Computed values

Crystal; Symmetry; Theory; Result; observed
Ta4VN5; P63/mmc; DFT (r2SCAN); "ρ_calc 13.45 g/cc; E_coh 7.36 eV atom⁻¹; N(EF) 0.161 per eV per atom"; -
m-zirconium oxide; -; DFT-PBE; "ρ_calc 5.67 g/cc; decomposition energy ΔEd (compound minus competing phases) -325 meV atom⁻¹; E_coh 7.57 eV atom⁻¹"; density = 5.69 g/cm³ (baddeleyite), cohesive energy = 7.63 eV per atom (monoclinic, atomization enthalpy at 298 K, thermochemical cycle)
Th2Al3C4; P3m1; DFT-PBE; "ρ_calc 7.42 g/cc; decomposition energy ΔEd (compound minus competing phases) 95 meV atom⁻¹; E_coh 6.23 eV atom⁻¹; N(EF) 0.19 per eV per atom"; -
Rh₃IrAl₄; I4/mmm, No. 139; DFT (r2SCAN); "ρ_calc 9.53 g/cc; decomposition energy ΔEd (compound minus competing phases) 0 meV atom⁻¹; E_coh 5.86 eV atom⁻¹; N(EF) 0.25 per eV per atom"; -
uranium oxytelluride (UOTe); P4/nmm, No. 129; DFT (r2SCAN); "ρ_calc 10.19 g/cc; E_coh 5.93 eV atom⁻¹; N(EF) 0.23 per eV per atom"; density = 10.55 g/cm³ (tetragonal)
LuCdAl; P-3m1; DFT (r2SCAN); "ρ_calc 8.01 g/cc; decomposition energy ΔEd (compound minus competing phases) 71 meV atom⁻¹; E_coh 3.34 eV atom⁻¹; N(EF) 0.56 per eV per atom"; -
CsRb2NaBr4; Pmm2; r2SCAN+rVV10; "ρ_calc 3.48 g/cc; decomposition energy ΔEd (compound minus competing phases) 50 meV atom⁻¹; E_coh 3.09 eV atom⁻¹"; -
Mg₃Ru₅PdSn₃; I-4m2, No. 119; DFT (r2SCAN); "ρ_calc 9.20 g/cc; decomposition energy ΔEd (compound minus competing phases) 15 meV atom⁻¹; E_coh 4.45 eV atom⁻¹; N(EF) 0.69 per eV per atom"; -